First-principles data

DFT-r2SCAN run on TiRh5 in Cmmm, orthorhombic finished: ρλ along the worst axis = 10.9 ×10⁻¹⁶ Ω m²